Calculated properties

According to r²SCAN+U, the potassium manganese oxide K₂Mn₂O₃ [#14] has a magnetization M of 0.00 μB/atom.
At the r²SCAN+rVV10 level, TeSe [#1] shows a bulk modulus B0 of 23 GPa.
At the r²SCAN+rVV10 level, the iron lead antimonide FePb₂Sb [#12] shows a density of 9.72 g/cm^3, an energy above the convex hull of competing phases of 78 meV atom⁻¹, an E_coh of 3.43 eV/atom and a D(EF) of 0.54 per eV per atom.
According to r²SCAN+U, BaPbGa2O5 [P2] (no spin) has a calculated E_gap of 2.35 eV.
At the r2SCAN level, intermetallic Y₂Mn₃Ni [#194] shows a bulk modulus B0 of 67 GPa.
According to r²SCAN+rVV10, the indium selenide In₅Se [#150] (non-spin-polarized) has a volume per atom of 27.3 Å³/atom.
According to r²SCAN+rVV10, Zn₂SnO₃(CO₃) [#1] has a density of 5.64 g/cm^3, an energy above the convex hull of competing phases of 69 meV atom⁻¹ and an E_coh of 4.83 eV/atom.
At the r²SCANh level, gamma-In₂Se₃ shows a calculated minimum vertical gap between the valence and conduction bands of 2.11 eV, a calculated band gap with SOC of 2.02 eV, a density of 5.21 g/cm^3 and an energy above the convex hull of competing phases of -23 meV atom⁻¹. In experiments on In2Se3 (P61), the band gap is 1.81 eV (γ). In experiments on In2Se3 (P63/mmc), the density is 5.67 g/cm³.
According to r²SCAN+U+rVV10, TiW2O7 [P21/c] has a calculated minimum vertical gap between the valence and conduction bands of 0.96 eV.
According to r²SCAN+rVV10, intermetallic Co₄Pd [#166] has a maximum local magnetic moment of 2.02 Bohr magnetons, a saturation magnetic polarisation Js of 1.54 T, a magnitude of the spin polarization at the Fermi level of 64 % and an energetic preference for ferromagnetism over the lowest-lying alternative ordering of 20 meV per magnetic atom.
According to a learned potential, on a structure that the potential relaxed and DFT didn't, YBeH2BO5 [P21/c] has a mean atomic volume of the structure optimised with a machine-learned potential and not with DFT of 8.21 Å³/atom, a MLFF formation energy E_form of the MLFF-optimised structure without DFT re-optimisation of -2.681 eV/atom and a MLP-predicted formation energy with respect to competing phases for a structure relaxed by the MLP only, without DFT of 46 meV atom⁻¹.
According to r²SCAN+rVV10, AlSnTaO6 [Pnc2] has a formation energy per atom of -2.79 eV/atom.